Calculated properties

Task: estimate the r2SCAN result for a P-on-N substitution (PN) (4-fold site) in Ca3Li4Si2N6 (C2/m) (1 in 12).
Answer: substitutional energy 1.71 eV

Q: What does r2SCAN give for a Cu-on-Zn substitution (CuZn) in Zn2CoLa6 (P-62m) (1 in 6)?
A: The substitutional energy is 0.46 eV.

Task: estimate the PBEsol result for a Co-on-Pt substitution (CoPt) (site 2 of 4) in SnPt9Zr2 (P4/mmm) (1 in 18).
Answer: substitutional energy 1.18 eV

Q: What does r2SCAN give for Y substituting for Sr in SrLa2Ag (P4mm) (1 in 8)?
A: The substitutional energy is 0.14 eV.

Q: What does PET-OMAD-S (machine-learned potential) give for C substituting for Ge (site 2 of 8) in Ge2Si (P1) (1 in 16)?
A: The substitutional energy is 1.64 eV.

Q: What does LDA give for Te substituting for Se (site 3 of 4) in Mo3ReS4Se4 (P3m1) (1 in 12) (remark: doubtful: it includes the strain energy of another functional's geometry)?
A: The substitutional energy is 0.83 eV.

Q: What does MACE-MPA-0 (machine-learned potential) give for an Al-on-Ta substitution (AlTa) in TaB2 (P-3m1) (1 in 18)?
A: The substitutional energy is 1.70 eV.

Task: estimate the PET-OMat-S (machine-learned potential) result for a Zn-on-Pd substitution (ZnPd) in GaPdY2 (P2_1/m) (1 in 8).
Answer: substitutional energy 1.09 eV

Task: estimate the HSE06 result for a Pd-on-Pt substitution (PdPt) (site 1 of 2) in Pt3Rh (P4/mmm) (under +2.4% of biaxial strain in the (001) plane, 1 in 24) (remark: doubtful: it includes the strain energy of another functional's geometry).
Answer: substitutional energy 0.01 eV

Q: What does PET-OMat-S (machine-learned potential) give for Sn substituting for Pt in L12 Fe3Pt (Pm-3m) (1 in 8)?
A: The substitutional energy is 0.83 eV.

Q: What does HSE06 give for a C-on-N substitution (CN) in Ga4NAs2Sb (I-42m) (1 in 4) (remark: doubtful: it includes the strain energy of another functional's geometry)?
A: The substitutional energy is 2.18 eV.

Q: What does HSE06 give for a Mg-on-In substitution (MgIn) in In2Ag9Sr3 (C2/m) (1 in 4) (remark: doubtful: it includes the strain energy of another functional's geometry)?
A: The substitutional energy is 0.08 eV.

Task: estimate the HSE06 result for a Fe-on-Cr substitution (FeCr) in Al2CuCr (P4/mmm) (1 in 8) (remark: doubtful).
Answer: substitutional energy -0.34 eV

Task: estimate the r2SCAN result for a Ru-on-Fe substitution (RuFe) in FeIrCaGe2 (I-4m2) (1 in 5).
Answer: substitutional energy -0.92 eV

Task: estimate the rMS-RPBEl result for a Hg-on-Ga substitution (HgGa) in GaS (R-3m) (1 in 14) (remark: doubtful: it includes the strain energy of another functional's geometry).
Answer: substitutional energy 1.85 eV

Q: What does HSE06 give for a N-on-O substitution (NO) in Bi2YbO4I (P4/mmm) (1 in 16)?
A: The substitutional energy is 5.10 eV.

Task: estimate the HSE06 result for a Sb-on-Ge substitution (SbGe) in pyrochlore Lu2Ge2O7 (Fd-3m) (1 in 8).
Answer: substitutional energy 3.49 eV

Q: What does PET-MAD-S 1.6 (machine-learned potential) give for Sn substituting for Sb in Au3Sb2 (Ibam) (1 in 12)?
A: The substitutional energy is -0.24 eV.

Q: What does PET-OMat-S (machine-learned potential) give for Bi substituting for Cd in CdIn2O4 (I41/amd) (1 in 4)?
A: The substitutional energy is 0.79 eV.

Task: estimate the r2SCAN result for a Si-on-Mn substitution (SiMn) in Cu2Sb-type AlMnGe (P4/nmm) (1 in 8).
Answer: substitutional energy 1.72 eV

Q: What does PBEsol give for a N-on-C substitution (NC) (site 2 of 2) in NbZr5C6 (C2/m) (1 in 18)?
A: The substitutional energy is -2.04 eV.

Task: estimate the r²SCAN+D3(BJ) result for a Sn-on-As substitution (SnAs) in Sc3As2Se (C2/m) (1 in 10).
Answer: substitutional energy 2.33 eV

Q: What does SevenNet-l3i5 (machine-learned potential) give for a Li-on-Mg substitution (LiMg) (14-fold site) in Sn2Mg6Ba (P4/mmm) (1 in 24)?
A: The substitutional energy is -0.25 eV.

Task: estimate the vdW-DF2 result for a Br-on-Se substitution (BrSe) (site 7 of 10) in Pt3SnZrSe10 (P3m1) (1 in 30).
Answer: substitutional energy 0.08 eV

Task: estimate the BEEF-vdW result for a Ru-on-Ti substitution (RuTi) in L12 Rh3Ti (1 in 8).
Answer: substitutional energy 2.41 eV

Task: estimate the vdW-DF2 result for a Li-on-Al substitution (LiAl) in rhombohedral perovskite AlBiO3 (1 in 8) (remark: doubtful: it includes the strain energy of another functional's geometry).
Answer: substitutional energy 5.41 eV

Task: estimate the SevenNet-l3i5 (machine-learned potential) result for a Cl-on-S substitution (ClS) in NaCNS (Pnma) (1 in 8).
Answer: substitutional energy 0.78 eV

Task: estimate the PBEsol result for a Zn-on-Ga substitution (ZnGa) in Ga2Co3La (P6/mmm) (1 in 12).
Answer: substitutional energy 0.75 eV

Q: What does N12 give for a Hg-on-Al substitution (HgAl) in SnAlAgSe4 (Imma) (1 in 4)?
A: The substitutional energy is 2.35 eV.

Task: estimate the HSE06 result for Br substituting for Cl in Fr2AgInCl6 (Fm-3m) (1 in 24).
Answer: substitutional energy 0.34 eV

Task: estimate the PBEsol result for Y substituting for Sc in Mg2ScBiO6 (R3) (1 in 7).
Answer: substitutional energy 0.14 eV

Q: What does LDA give for a W-on-Zr substitution (WZr) in CoTi4Zr (P4/mmm) (1 in 4) (remark: doubtful: it includes the strain energy of another functional's geometry)?
A: The substitutional energy is 0.66 eV.